crystal & space group & functional & result \\
\hline
tetragonal CaLa₂Bi₂ & P4/mbm & r²SCAN+rVV10 & D(EF) with spin-orbit interaction 0.29 per eV per atom \\
TaPdAu4 & C2/m & r2SCAN & D(EF) with spin-orbit interaction 0.49 per eV per atom \\
monoclinic Y₃Al₂Sn₄ & C2/m & r2SCAN & D(EF) with spin-orbit interaction 0.36 per eV per atom \\
monoclinic YNiTe₂ & P2/m & r²SCAN+rVV10 & D(EF) with spin-orbit interaction 0.44 per eV per atom \\
tetragonal Y₂NbPt₄Ge₃ & P-4m2 & r2SCAN & D(EF) with spin-orbit interaction 0.55 per eV per atom \\
orthorhombic Ba₂MnInTe₅ & Cmc2₁ & r²SCAN+rVV10 & D(EF) with spin-orbit interaction 0.27 per eV per atom \\
orthorhombic Pa₂Br₈F & Immm & r²SCAN+rVV10 & D(EF) with spin-orbit interaction 1.00 per eV per atom \\
rock-salt LuTe & - & r²SCAN+rVV10 & D(EF) with spin-orbit interaction 0.52 per eV per atom \\
orthorhombic ScPtSi₂ & Cmcm & r2SCAN & D(EF) with spin-orbit interaction 0.34 per eV per atom; cohesion energy calculated with SO coupling 5.51 eV atom⁻¹ \\
Hf3Au2Al4 & C2/m & r2SCAN & D(EF) with spin-orbit interaction 0.41 per eV per atom \\
MgTaPt6 & P4/mmm & r2SCAN & D(EF) with spin-orbit interaction 0.49 per eV per atom; cohesion energy calculated with SO coupling 5.75 eV atom⁻¹ \\
orthorhombic La₅IrGa₂ & Pbam & r2SCAN & D(EF) with spin-orbit interaction 0.86 per eV per atom \\
trigonal Hf₃IrZn₂ & P-3m1 & r2SCAN & D(EF) with spin-orbit interaction 0.58 per eV per atom; cohesion energy calculated with SO coupling 5.04 eV atom⁻¹ \\
tetragonal NdIrP & I4₁md & r2SCAN & D(EF) with spin-orbit interaction 0.61 per eV per atom \\
monoclinic Fe₂Rh₆Ir & C2/m & r2SCAN & D(EF) with spin-orbit interaction 1.05 per eV per atom; cohesion energy calculated with SO coupling 5.29 eV atom⁻¹ \\
NiAuBi & F-43m & r2SCAN & D(EF) with spin-orbit interaction 0.47 per eV per atom \\
Pt2BiTe & P-6m2 & r2SCAN & D(EF) with spin-orbit interaction 0.60 per eV per atom \\
trigonal LaYAu₂Ge₂ & P3m1 & r2SCAN & D(EF) with spin-orbit interaction 0.15 per eV per atom \\
monoclinic PdAuF₄ & C2/c & r2SCAN & D(EF) with spin-orbit interaction 0.33 per eV per atom \\
orthorhombic HfTi₆In₅ & Immm & r2SCAN & D(EF) with spin-orbit interaction 0.66 per eV per atom \\
Ba3SnN & P63/mmc & r²SCAN+rVV10 & D(EF) with spin-orbit interaction 0.69 per eV per atom \\
rhombohedral La₆RhIr₂Pt & R3 & r2SCAN & D(EF) with spin-orbit interaction 0.67 per eV per atom; cohesion energy calculated with SO coupling 5.39 eV atom⁻¹ \\
monoclinic VNiPt₄ & C2/m & r2SCAN & D(EF) with spin-orbit interaction 0.93 per eV per atom; cohesion energy calculated with SO coupling 5.28 eV atom⁻¹ \\
tetragonal CaMgAu₅ & I-4m2 & r2SCAN & D(EF) with spin-orbit interaction 0.32 per eV per atom \\